Compound	System	Method	Remark	Result
Mo(cyclo[CCHCHCHCH])Cp adsorbed on Mo(110)	-	r²SCAN+rVV10//rev-vdW-DF2	the same calculation in rev-vdW-DF2 missed its lab check	E_f [reference phases: Mo(s), CH4(g), H2(g)] 9.54 eV
N(CH3)2 on the silicon-terminated PtSi(011) surface, Miller index referred to axes b < a < c	-	r²SCAN+rVV10//rev-vdW-DF2	the same calculation in rev-vdW-DF2 missed its lab check	energy of formation from CH4(g), NH3(g) and H2(g) 0.50 eV
CF_ads on tungsten (110)	-	optB88-vdW//rev-vdW-DF2	the same calculation in rev-vdW-DF2 missed its lab check	energy of formation from CH4(g), HF(g) and H2(g) 0.87 eV
N_O defect in melt-quenched amorphous InGaZnO4 (quench rate: 3 K/ps)	in place of an O atom that had three In neighbors at 2.06, 2.09 and 2.10 Å, Fermi level at the bottom of the conduction band, with 1/2 N2 and 1/2 O2 as references	r²SCAN	a learned potential made the glass; not checked against measurements, and a related check on crystals missed; one site in one model	energy required to form the defect in charge state +1 5.74 eV; energy required to form the defect in charge state -1 4.51 eV
self-trapped holes (a peroxide at charge +2) in amorphous Ga2O3	on atoms within a few Å of an O site at the top of the valence band, originally bonded to Ga at 1.78 Å, Ga at 1.92 Å, Ga at 1.94 Å, Fermi level at the conduction band minimum, against the perfect film	DD-PBE0	a learned potential made the glass; not checked against measurements, and a related check on crystals missed; one site in one model	energy required to form the defect in charge state +2 5.57 eV
N on O's site in amorphous Ga-Zn oxide (Ga:Zn = 2:1)	at an O site originally bonded to Ga at 1.82 Å, Ga at 1.84 Å, Zn at 1.95 Å, Fermi level at the conduction band minimum, against ½N2 and ½O2	r²SCAN	a learned potential made the glass; not checked against measurements, and a related check on crystals missed; a single hole may be bound too weakly; one site in one model	energy required to form the defect in charge state 0 4.49 eV
SiSiSi_ads on iridium (211)	-	optB88-vdW//rev-vdW-DF2	the same calculation in rev-vdW-DF2 missed its lab check; an adsorbate's atoms are at most weakly bonded to each other	E_form using SiH4 gas and H2 gas as references -5.85 eV
oxygen interstitial (O_i) in amorphous In-Ga oxide with In:Ga = 2:1	at a site where it rests at charge 0 as a peroxide ion, with O bonded to Ga at 2.14 Å, In at 2.24 Å, In at 2.44 Å, and O bonded to Ga at 2.05 Å, In at 2.23 Å, In at 2.40 Å, In at 2.63 Å, Fermi level at the conduction band minimum, against ½O2	HSE06 (relaxed in HSE06)	a learned potential made the glass; not checked against measurements, and a related check on crystals missed; one site in one model	energy required to form the defect in charge state 0 1.28 eV; energy required to form the defect in charge state -1 0.32 eV; energy required to form the defect in charge state -2 -1.22 eV
AlHCl/CoAl(110) with mixed Al/Co termination	-	r²SCAN+rVV10//rev-vdW-DF2	the same calculation in rev-vdW-DF2 missed its lab check; the slab's lower magnetic state isn't used	energy of formation from Al(s) and HCl(g) -3.49 eV
cyclo[C(CH2CH3)(SiCl)CHCHCHCH] adsorbed on Ni-terminated δ-Ni2Si(100) (axes b < a < c)	-	optB88-vdW//rev-vdW-DF2	the same calculation in rev-vdW-DF2 missed its lab check	formation energy w.r.t. CH4(g) + SiH4(g) + HCl(g) + H2(g) 3.98 eV
single H trapped at an O vacancy in amorphous In–Ga–O with an In:Ga cation ratio of 1:2	mean over 5 sites with 3 Ga around the site, Fermi level at the conduction band minimum, against ½O2 and ½H2	HSE06	a learned potential made the glass; not checked against measurements; some of its traps are shallow in r2SCAN, and may ionise in a larger cell	energy required to form the defect in charge state -1 4.60 eV
N on O's site in amorphous In-Ga-Zn oxide (In:Ga:Zn = 1:3:2)	at an O site originally bonded to Ga at 1.84 Å, Zn at 1.98 Å, Ga at 2.01 Å, Zn at 2.16 Å, Fermi level at the conduction band minimum, against ½N2 and ½O2	r²SCAN	a learned potential made the glass; not checked against measurements, and a related check on crystals missed; a single hole may be bound too weakly; one site in one model	energy required to form the defect in charge state 0 4.50 eV
atomic Ni adsorbed on Al/Ni-terminated NiAl(110) precovered with 6.4 CH per nm²	simulation cell of 0.94 nm² in the surface plane	RPBE//rev-vdW-DF2	the same calculation in rev-vdW-DF2 missed its lab check on clean surfaces; the layer rearranges into a lower form than its reference	formation energy relative to the Ni bulk phase 0.24 eV; adsorption energy penalty vs. the clean surface (positive = weaker binding) -0.63 eV
CCCC(C)O on Al-terminated θ-CuAl2(001)	-	r²SCAN+rVV10//rev-vdW-DF2	the same calculation in rev-vdW-DF2 missed its lab check; the surface itself rearranges	energy of formation from CH4(g), H2O(g) and H2(g) 8.85 eV
O vacancy near the SiO2/Si0.75Ge0.25(001) interface, Si0.75Ge0.25 coherently strained to Si	2-coordinate site (bonded to Si) in a-SiO2, 5.6 Å away from interface 2, electron chemical potential at the Si0.75Ge0.25 VBM, O2 molecules as reservoir	r²SCAN	one site in one model; not checked against measurements	formation energy of the 0 charge state 5.85 eV
CH3O adsorbed on Pt(111)	-	r²SCAN+rVV10//rev-vdW-DF2	the same calculation in rev-vdW-DF2 missed its lab check	energy of formation from CH4(g), H2O(g) and H2(g) 1.42 eV